Calculated properties

When Y on Al's site next to Y on Al's site in α-Al2O3 (space group R-3c) (charge 0, atom: Y with 7 O at 2.06 to 3.04 Å, part of the defect) is calculated with PBEsol ΔSCF on r2SCAN geometries (remark: such values missed their lab check, which had only other elements), the ΔEB(Y 3d) relative to Y_Al (q = 0) is -0.03 eV.
When a complex of a vacancy on the oxygen sublattice and a silicon substitutional on yttrium (VO–SiY) in cubic Y₂O₃ (charge -3, on the Y site with 6 O at 2.25 to 2.33 Å, atom: Y with 5 O at 2.28 to 2.34 Å and 1 Si at 2.82 Å, 2.4 Å from the defect) is calculated with r2SCAN ΔSCF (remark: such values missed their lab check, which had only other elements), the Y 3d binding energy shift with respect to the corresponding site in the pristine bulk is -1.49 eV, the Y 3d BE shift referenced to the mean over Y sites in the pristine host is -1.41 eV, the initial-state Y 3d binding-energy shift with respect to the corresponding site in the pristine crystal is -0.81 eV and the screening contribution to the Y 3d binding-energy shift with respect to the corresponding site in the pristine crystal is -0.68 eV.
We ran r2SCAN ΔSCF on a complex of an yttrium substitutional on tin and an yttrium substitutional on tin (YSn–YSn) in romarchite (SnO) (charge +2, atom: Y with 5 O at 2.12 to 2.25 Å, part of the defect) (remark: such values missed their lab check, which had only other elements; less sure, as charge may have moved towards the hole) and found that its ΔEB(Y 3d) relative to Y_Sn (q = +1) is -0.55 eV and its final-state contribution to the Y 3d core-level shift relative to Y on the Sn site in charge state +1 is 0.42 eV.
When S on O's site next to Y on Hf's site in monoclinic HfO2 (space group P21/c) (charge +3, on the O site with 3 Hf at 2.04 to 2.14 Å, atom: Y with 6 O at 2.11 to 2.29 Å and 1 S at 3.09 Å, part of the defect) is calculated with PBEsol ΔSCF on r2SCAN geometries (remark: such values missed their lab check, which had only other elements), the ΔEB(Y 3d) relative to Y_Hf (q = -1) is 1.32 eV.